We ran GFN1-xTB (tight binding) on As2In5P2Sb (space group #1) and found that its vL (polycrystal) is 3.832 km s⁻¹, its shear sound speed (polycrystalline) is 1.743 km s⁻¹ and its Debye temperature ΘD from the average sound velocity is 191.7 K.

When AlIn3Mo2Sc (space group #42) is calculated with GGA-PBEsol, the vL (polycrystal) is 5.251 km s⁻¹, the shear sound speed (polycrystalline) is 2.869 km s⁻¹ and the Debye temperature ΘD from the average sound velocity is 358.4 K.

We ran GGA-PBEsol on As2CrLa (space group #166) and found that its vL (polycrystal) is 4.710 km s⁻¹, its shear sound speed (polycrystalline) is 2.624 km s⁻¹ and its Debye temperature ΘD from the average sound velocity is 316.0 K.

When Al4AsGa6P8Sb (space group #6) is calculated with GFN1-xTB (tight binding), the vL (polycrystal) is 5.644 km s⁻¹, the shear sound speed (polycrystalline) is 3.103 km s⁻¹ and the Debye temperature ΘD from the average sound velocity is 363.6 K.

When GeO14Si3Y4 (space group #4) is calculated with GGA-PBEsol, the vL (polycrystal) is 7.236 km s⁻¹, the shear sound speed (polycrystalline) is 3.761 km s⁻¹ and the Debye temperature ΘD from the average sound velocity is 542.7 K.

We ran MACE-MPA-0 (machine-learned potential) on AsNi2 (space group #225) and found that its vL (polycrystal) is 5.079 km s⁻¹, its shear sound speed (polycrystalline) is 2.126 km s⁻¹ and its Debye temperature ΘD from the average sound velocity is 298.8 K.

When As2FeHfZr5 (space group #38) is calculated with GGA-PBEsol, the vL (polycrystal) is 5.203 km s⁻¹, the shear sound speed (polycrystalline) is 2.828 km s⁻¹ and the Debye temperature ΘD from the average sound velocity is 354.3 K.

When Ge4Ni4Ti3Zr (space group #215) is calculated with GGA-PBEsol, the vL (polycrystal) is 6.296 km s⁻¹, the shear sound speed (polycrystalline) is 3.577 km s⁻¹ and the Debye temperature ΘD from the average sound velocity is 479.3 K.

When Fe3RuP4 (space group C2) is calculated with HSE, the vL (polycrystal) is 6.763 km s⁻¹, the shear sound speed (polycrystalline) is 3.427 km s⁻¹ and the Debye temperature ΘD from the average sound velocity is 503.2 K.

We ran PET-OMat-S (machine-learned potential) on Ga8PSb7 (space group #156) and found that its vL (polycrystal) is 4.032 km s⁻¹, its shear sound speed (polycrystalline) is 2.362 km s⁻¹ and its Debye temperature ΘD from the average sound velocity is 254.5 K.

We ran PET-OMat-S (machine-learned potential) on B1 PSc and found that its vL (polycrystal) is 7.109 km s⁻¹, its shear sound speed (polycrystalline) is 4.197 km s⁻¹ and its Debye temperature ΘD from the average sound velocity is 520.4 K.

We ran GGA-PBEsol on HfIn2Ru8Sc5 (space group #10) and found that its vL (polycrystal) is 5.372 km s⁻¹, its shear sound speed (polycrystalline) is 2.804 km s⁻¹ and its Debye temperature ΘD from the average sound velocity is 370.6 K.